Simulation summary

BaRh2Zn2(100) (space group I4/mmm, #139) (4.5-Å-thick slab) was studied in PET-OMat-S (machine-learned potential), where its surface formation energy equals 0.79 J/m^2.
Within PET-OMat-S (machine-learned potential), BeCdSe2(110) (space group I-42d, #122) (8.0-Å-thick slab) is found to have a surface formation energy of 0.33 J/m^2.
Within SevenNet-l3i5 (machine-learned potential), ScPdSi(001) (space group Pnma, #62) (7.5-Å-thick slab) is found to have a surface formation energy of 1.58 J/m^2.
Within MACE-MPA-0 (machine-learned potential), the (110) surface of Ca3Mg4La (space group P4/mmm) (5.5 Å film) is found to have a surface formation energy of 0.54 J/m^2.
Ba4PoI4(110) (space group C2/m, #12) (9.2-Å-thick slab) was studied in r²SCAN, where its surface formation energy equals 0.41 J/m^2.
Within r2SCAN+SOC, the (100) surface of NbPt (space group Pmma) (11.5 Å film) (remark: doubtful: it includes the strain energy of another functional's geometry) is found to have a surface formation energy of 2.30 J/m^2.
CsBiSTe(11-20) (space group R3m, #160) (10.9-Å-thick slab) was studied in r²SCAN, where its surface formation energy equals 0.28 J/m^2.
The (11-20) surface of Co4NiAl3 (space group R3m) (3.9 Å film) was studied in PET-OMat-S (machine-learned potential), where its surface formation energy equals 1.78 J/m^2.
Within rev-vdW-DF2, the (11-20) surface of TaNbCN (space group P3m1) (8.9 Å film) (remark: doubtful: it includes the strain energy of another functional's geometry) is found to have a surface formation energy of 3.12 J/m^2.
Within r²SCAN, CaMg3(10-11) (space group P6_3/mmc, #194) (7.9-Å-thick slab) is found to have a surface formation energy of 0.69 J/m^2.
Within MS0, Y2C(001) (space group Fd-3m, #227) (5.1-Å-thick slab) (remark: doubtful: it includes the strain energy of another functional's geometry) is found to have a surface formation energy of 0.87 J/m^2.
Within DFT-LDA, the (110) surface of Ta4WMo (space group P4/mmm) (6.8 Å film) (remark: doubtful: it includes the strain energy of another functional's geometry) is found to have a surface formation energy of 3.03 J/m^2.
Ta2CN(110) (space group Cmc2_1, #36) (8.2-Å-thick slab) was studied in PET-OMat-S (machine-learned potential), where its surface formation energy equals 2.60 J/m^2.
Within rMS-RPBEl, ZrTiN(010) (space group Pmmn, #59) (10.3-Å-thick slab) (remark: doubtful: it includes the strain energy of another functional's geometry) is found to have a surface formation energy of 1.67 J/m^2.
Within DFT-LDA, RuRh2Pd(110) (space group P4/mmm, #123) (7.6-Å-thick slab) (remark: doubtful: it includes the strain energy of another functional's geometry) is found to have a surface formation energy of 2.92 J/m^2.
Cu3Sn(0001) (space group P6_3/mmc, #194) (8.5-Å-thick slab) was studied in GGA-PBEsol, where its surface formation energy equals 1.11 J/m^2.